Simulation summary

With PBE, we obtain for Cd₂PtLu (space group P4/mmm) (same cell size and shape as LuPtIn₂) a density of states within about 0.2 eV of the Fermi level of 0.571 states/eV per atom and a mean Fermi velocity of 6.059 10⁵ m/s.
Calculations on ordered Ta₀.₅Nb₀.₅N (space group P6̄m2) with PBE (remark: doubtful) yield a density of states within about 0.2 eV of the Fermi level of 0.071 states/eV per atom.
Calculations on FeCoPdCu (space group Pmmm) (+3% biaxial strain in the (001) plane, other dimensions held) with LAK yield a density of states within about 0.2 eV of the Fermi level of 0.525 states/eV per atom, a mean Fermi velocity of 3.995 10⁵ m/s, a spin polarisation near the Fermi level of -62.34 % and a largest spin moment on one atom of 3.314 μB.
Calculations on Ni₂CoFe (space group Pmm2) (+1% axial strain in the [001] direction) with r²SCAN yield a density of states within about 0.2 eV of the Fermi level of 0.905 states/eV per atom, a mean Fermi velocity of 2.943 10⁵ m/s, a spin polarisation near the Fermi level of -67.88 % and a largest spin moment on one atom of 2.971 μB.
Calculations on ordered TiS₀.₅Se₁.₅ (space group P3m1) with rSCAN yield a density of states within about 0.2 eV of the Fermi level of 0.219 states/eV per atom.
Calculations on WTa (space group R3̄m) with r²SCAN yield a density of states within about 0.2 eV of the Fermi level of 0.981 states/eV per atom and a mean Fermi velocity of 5.223 10⁵ m/s.
With PBE+D3(BJ), we obtain for PtNbS₄ (space group P2/m) (same cell size and shape as NbPtSe₄) a density of states within about 0.2 eV of the Fermi level of 0.579 states/eV per atom.
Calculations on a freestanding sheet of InAsSTe₂ with LDA yield a density of states within about 0.2 eV of the Fermi level of 0.161 states/eV per atom.
With PBE, we obtain for NiPt₂TiSi₄ (space group Pm) (+2.25% axial strain in the [010] direction) a density of states within about 0.2 eV of the Fermi level of 0.567 states/eV per atom, an energy relative to the unstrained cell of 2.356 meV/atom and a uniaxial stress, positive in tension of 2.191 GPa.
With PBEsol, we obtain for MoNbN₂ (space group Pmm2) a density of states within about 0.2 eV of the Fermi level of 0.390 states/eV per atom.
With r²SCAN, we obtain for In2TeSe (space group P4/mmm) (at 6 GPa) (remark: doubtful: the k-mesh, or the interpolation on it, may be too coarse) a density of states within about 0.2 eV of the Fermi level of 0.431 states/eV per atom and a mean Fermi velocity of 7.587 10⁵ m/s.
Calculations on Fe3CoS2Se2 (space group Pm) (-3% uniaxial strain along [100]) with LDA yield a density of states within about 0.2 eV of the Fermi level of 0.780 states/eV per atom.
Calculations on Al₂Au₂Th (space group P4/nmm) with TPSS yield a density of states within about 0.2 eV of the Fermi level of 0.401 states/eV per atom.
With r²SCAN, we obtain for Pd₅La (space group P6/mmm) (remark: doubtful: the average over energy may be far from the value at the Fermi level itself, and can even change the other way) a density of states within about 0.2 eV of the Fermi level of 0.754 states/eV per atom.
With PBE, we obtain for Cu₄NaSe₃ (space group P4/mmm) a density of states within about 0.2 eV of the Fermi level of 0.388 states/eV per atom.
With PBE, we obtain for IrTiSi₂ (space group P4/mmm) a density of states within about 0.2 eV of the Fermi level of 0.524 states/eV per atom and a mean Fermi velocity of 4.363 10⁵ m/s.
Calculations on Ni₂FeMn (space group Pmmm) (-2.4% axial strain in the [001] direction) with PBE yield a density of states within about 0.2 eV of the Fermi level of 0.939 states/eV per atom, a spin polarisation near the Fermi level of -33.10 %, a largest spin moment on one atom of 3.242 μB, an energy relative to the unstrained cell of 2.531 meV/atom and a uniaxial stress, positive in tension of -2.099 GPa.
With r²SCAN, we obtain for In₅NAs₄ (space group R3m) (+4.5% [0001]/[11̄00] shear strain) a density of states within about 0.2 eV of the Fermi level of 0.070 states/eV per atom, an energy relative to the unstrained cell of 3.857 meV/atom and a shear stress of 1.052 GPa.
Calculations on CrHfN₂ (space group P3m1) with PBEsol yield a density of states within about 0.2 eV of the Fermi level of 0.523 states/eV per atom, a mean Fermi velocity of 3.777 10⁵ m/s, a spin polarisation near the Fermi level of -11.53 % and a largest spin moment on one atom of 1.749 μB.
Calculations on ordered Hf₀.₅Zr₀.₅TaSi₂ (space group Pmm2) with SCAN yield a density of states within about 0.2 eV of the Fermi level of 0.399 states/eV per atom.
Calculations on Ru₂WZr₃Si₃ (space group Amm2) with PW91 yield a density of states within about 0.2 eV of the Fermi level of 0.392 states/eV per atom.
Calculations on SnNiPF (space group P4/mmm) with LDA (VWN) yield a density of states within about 0.2 eV of the Fermi level of 1.141 states/eV per atom, a mean Fermi velocity of 2.230 10⁵ m/s, a spin polarisation near the Fermi level of -77.65 % and a largest spin moment on one atom of 0.650 μB.
Calculations on NiPdGeSi (space group Pmc2₁) (+2.4% axial strain in the [100] direction) with LDA yield a density of states within about 0.2 eV of the Fermi level of 0.239 states/eV per atom, an energy relative to the unstrained cell of 2.780 meV/atom and a uniaxial stress, positive in tension of 2.617 GPa.
Calculations on NiPtCoFe (space group Pmmm) (+1.6% (010) biaxial strain) with LDA yield a density of states within about 0.2 eV of the Fermi level of 0.800 states/eV per atom, a mean Fermi velocity of 3.424 10⁵ m/s, a spin polarisation near the Fermi level of -37.29 % and a largest spin moment on one atom of 2.749 μB.
Calculations on B2 MgLi (at 1.5 GPa) with r²SCAN yield a density of states within about 0.2 eV of the Fermi level of 0.381 states/eV per atom and a mean Fermi velocity of 9.954 10⁵ m/s.
Calculations on ReSTe (space group P6̄m2) with LDA yield a density of states within about 0.2 eV of the Fermi level of 0.873 states/eV per atom.
Calculations on Bi₂PbCd (space group P4̄m2) (at 2 GPa) with SCAN yield a density of states within about 0.2 eV of the Fermi level of 0.260 states/eV per atom and a mean Fermi velocity of 5.246 10⁵ m/s.
Calculations on MoTa (space group R3̄m) with LAK yield a density of states within about 0.2 eV of the Fermi level of 0.795 states/eV per atom.
Calculations on Ag₆BSi₂ (space group P6̄2m) with PBE yield a density of states within about 0.2 eV of the Fermi level of 0.312 states/eV per atom.
With rSCAN, we obtain for fluorite IrO₂ (space group Fm3̄m) a density of states within about 0.2 eV of the Fermi level of 0.448 states/eV per atom and a mean Fermi velocity of 4.713 10⁵ m/s.
With WC, we obtain for ordered PtGe₀.₅Si₀.₅ (space group Pmc2₁) (+1.6% axial strain in the [100] direction) a density of states within about 0.2 eV of the Fermi level of 0.235 states/eV per atom.
With AM05, we obtain for RuZnP₂ (space group R3m) (+2.4% (0001) biaxial strain, out-of-plane dimension fixed) a density of states within about 0.2 eV of the Fermi level of 0.801 states/eV per atom and a mean Fermi velocity of 3.393 10⁵ m/s.